Computed values

## TiAs2O6F2 (#147)
r2SCAN meta-GGA results
remark: doubtful
me*: 2.09 m₀